Simulation summary

[r²SCAN+rVV10] α-cristobalite SiO2(101) surface with 4.9 single silanol groups per nm², band of the N-C stretch of CH3 bonded to N (mixed with the torsion of OH bonded to Si; C-C stretch of CH3 bonded to C; the lower in wavenumber of 2 such; one mode per cell) at the reacting site after the step O-H* + Hf(NEtMe)4 → O-Hf(NEtMe)3* + HNEtMe, 1.6 nm² cell (remark: such values missed their lab check in r2SCAN+rVV10; the product may have lower forms): harmonic normal-mode frequency = 1000 cm^-1